Simulation summary

gaseous MgCl(OH)⁺, doublet, cation of: chloro(hydroxo)magnesium
functional: ωB97X-D3(BJ)
zero-point energy: 0.365 eV

gaseous CoCl2(SMe2), name: dichloro(dimethyl sulfide)cobalt
functional: ωB97X-D3(BJ)
zero-point energy: 2.194 eV